Calculated properties

| crystal | symmetry | case | functional | remark | result |
|---|---|---|---|---|---|
| GeSi5C6 | P3m1, trigonal | neutral Ge-on-Si antisite defect (site 4 of 5), 48-site supercell, all Δμ = 0 relative to the elemental phases | PBE | doubtful: it includes the strain energy of another functional's geometry | defect formation energy 1.46 eV |
| Nb2CP | P63/mmc | (11-20) surface, 4.9 Å film | rev-vdW-DF2 | - | density of states within about 0.2 eV of the Fermi level 0.529 states/eV per atom |
| GeSnO4 | Cmmm | (010) surface, 9.8 Å film | PBEsol | - | theoretical smallest direct gap 0.977 eV |
| ZrTiN2 | Pmmn | neutral N vacancy (next to 2 Ti and 4 Zr), 32-atom cell | PBE | - | mean outward shift of the defect site's first shell of neighbours 0.057 Å; largest shift of a host atom 0.099 Å |
| zinc tin trioxide (ZnSnO3) | R32, rhombohedral | Bi substituting for Zn, 1 out of 8 | r2SCAN | - | lattice constant a 5.370 Å; lattice constant c 14.32 Å; mean distance from the doped site to its 6 nearest neighbours 2.340 Å; change in volume per atom 4.279 % |
| GaAlWO6 (100) surface | P-42_1m, tetragonal | 6.9 Å slab | PBE | - | surface energy 0.98 J/m² |
| delta′-dititanium nitride (100) surface | I4_1/amd, tetragonal | 10.3 Å slab | r2SCAN | - | density of states at the Fermi level 0.725 states/eV per atom |
| Sc4O3Se2S (100) surface | C2, monoclinic | 8.8 Å slab | LDA | doubtful: the cells may differ in a second way, such as a distortion that only some of them made, so their differences needn't come from the stated change | electron affinity 4.64 eV |
| MgPbO2 | P4mm, tetragonal | ultrathin sheet, 2L | rev-vdW-DF2 | - | mean electron mass 0.40 electron masses |
| ordered Zn0.25Cd0.75Te | P-43m, cubic | - | HSE06 | doubtful: it includes the strain energy of another functional's geometry | energy of mixing from ZnTe and CdTe in the F-43m structure 6.673 meV/atom |
| WZ aluminium arsenide (11-20) surface | - | 10.0 Å slab | RPBE+D3 | doubtful: it includes the strain energy of another functional's geometry | surface energy 0.81 J/m² |
| PdAu | R-3m | neutral Pd vacancy, 32-atom cell, Au-rich | PBE | doubtful: it includes the strain energy of another functional's geometry | defect formation energy 0.94 eV |